formula, symmetry, case, theory, remark, result
Pt7ZnCu, P312, -, HSE06, -, density of states within about 0.4 eV of the Fermi level 0.594 states/eV per atom; shear modulus (Hill average) 78.84 GPa; Young's modulus (Hill average) 213.4 GPa; highest zone-centre vibration of the computed cell 204.6 cm⁻¹; energy of mixing from Pt7Cu2 and Pt7Zn2 in the P-31m structure -15.53 meV/atom; Poisson's ratio (Hill average) 0.353
TiPdSi, Pnma, "(110) surface plane, 6.4 Å thin film", r²SCAN+D3(BJ), -, work function 4.1 eV
Bi2O2Te (bismuth oxytelluride), I4/mmm, "point defect Pb_Bi, 1-in-10 replacement", r²SCAN+rVV10, doubtful: it includes the strain energy of another functional's geometry, substitution energy -0.1 eV
TiNb, P4/nmm, "(001) surface plane, 19.3 Å thin film", LDA, doubtful: it includes the strain energy of another functional's geometry, surface energy 1.8 J/m²
Ta3W2Mo3, Immm, "(100) surface plane, 6.4 Å thin film", r2SCAN, "doubtful: the cells may differ in a second way, such as a distortion that only some of them made, so their differences needn't come from the stated change", density of states within about 0.2 eV of the Fermi level 1.075 states/eV per atom
Mg5Sc3, Cmmm, -, PBEsol, -, density of states within about 0.4 eV of the Fermi level 0.886 states/eV per atom
SnC2O4 (stannous oxalate), C2/c, "point defect Si_C, 1-in-12 replacement", rVV10, -, substitution energy -1.5 eV
Ta3Si, I-4, "(100) surface, 10.2 Å film", HSE06, doubtful: it includes the strain energy of another functional's geometry, surface energy 3.0 J/m²
Y2GaSi2, -, "thin (100)-oriented layer, thickness t ≈ 8 Å (ordered-cell indices), Lu substitution at the outermost Y sites", HSE06, -, density of states within about 0.2 eV of the Fermi level 0.355 states/eV per atom
Mg2FeCo3, R-3m, "neutral point defect v_Fe, 24-atom cell, μi = μi(pure element)", r2SCAN, -, formation energy 1.4 eV
Y4GaScN6, C2/m, -, r2SCAN, -, hole mass (harmonic mean over directions) 0.444 m_e
Cu2C3S3, P-1, "point defect Pt_S (site 2 of 3), 1-in-12 replacement", PBEsol, -, substitution energy 2.0 eV
Sn6Si3Ge, Imm2, -, optB86b-vdW, doubtful: it includes the strain energy of another functional's geometry, formation energy 0.1 eV per atom
alpha-lead(IV) oxide, Pbcn, "point defect Nb_Pb, Nb doping level: 12.5%", r²SCAN+SOC, -, computed gap between filled and empty levels 0.000 eV
YTaO4 (yttrium orthotantalate), Pmn2_1, -, MACE-MPA-0 (machine-learned potential), -, lowest optical phonon at the zone centre (negative if imaginary) 46.02 cm⁻¹
Ga5Al3P8, Pm, "point defect Si_P (site 1 of 8), 1-in-16 replacement", r²SCAN+rVV10, "doubtful: the moment doesn't fit the electron count, so bands are partly filled on this k-mesh", net spin moment of the cell 0.533 μB; largest spin moment on one atom 0.115 μB